Computed values

formula & symmetry & case & functional & remark & result \\
\hline
copper dialuminide & I4/mcm & Cl_i center, most stable site, Cl next to 4 Al, Cl taken from HCl with release of H2 & r²SCAN & not checked against measurements & energy of solution ΔE_sol (ZPE not included) 2.17 eV; zero-point-corrected energy of solution ΔE_sol 2.17 eV \\
metallic silver & Fm-3m & H_i center, most stable site, H taken from H2 gas & RPBE on rescaled r2SCAN geometries & - & energy of solution ΔE_sol (ZPE not included) 0.93 eV; zero-point-corrected dissolution energy (zero-point term from r²SCAN) 0.88 eV \\
borophosphosilicate glass with a 3:2:14 molar ratio of boron to phosphorus to silicon (model composition Si28B6P4O75) & - & one Xe atom, at one cell's lowest site, centred 2.95 Å from the nearest atom of the undisturbed glass, closest contact Xe to O 3.18 Å & rev-vdW-DF2 on r2SCAN+rVV10 geometries & not checked against measurements; the glass is a bond-switching model & solution energy E_sol (gas-phase reference, negative = bound) -0.07 eV \\
Ti atom inserted into amorphous MoN & - & relaxed from the largest voids, mean over sites & PBEsol on r2SCAN geometries & not checked against measurements; a learned potential made the glass & solution energy with respect to elemental bulk Ti -2.47 eV \\
Mg atom inserted into amorphous Al2O3 & - & charge 0, mean over cells' lowest sites & HSE06 on r2SCAN geometries & not checked against measurements; a learned potential made the glass; charge or spin leaves the guest in some cells & E_sol vs. isolated Mg atom -0.84 eV \\
porous organosilicate glass (SiCOH) with two methyl groups to three Si (modelled as Si27C18O45H54) & - & one Cl2 molecule, at one cell's lowest site, centred 3.2 Å from the nearest atom of the undisturbed glass, closest contact Cl to H 2.79 Å & r2SCAN on r2SCAN+rVV10 geometries & not checked against measurements; the glass is a bond-switching model; for the intact gas, which may also react with the glass & solution energy E_sol (gas-phase reference, negative = bound) -0.20 eV \\
ruthenium monoaluminide & Pm-3m & one B atom captured by the Ru monovacancy, B next to 7 Ru and 1 Al, one Al atom moved from its own site to a site of Ru, including the vacancy's formation, B taken from α-rhombohedral B, removed Ru referred to the pure element & PBEsol on rescaled r2SCAN geometries & not checked against measurements & energy of solution ΔE_sol (ZPE not included) 1.78 eV \\
Si4O5N2 in the amorphous state & - & one N2 molecule, at one cell's lowest site, centred 2.75 Å from the nearest atom of the undisturbed glass, closest contact N to O 2.72 Å & r2SCAN+rVV10 & not checked against measurements; a learned potential made the glass & solution energy E_sol (gas-phase reference, negative = bound) -0.11 eV; solution-energy zero-point correction ΔE_ZPE 0.05 eV \\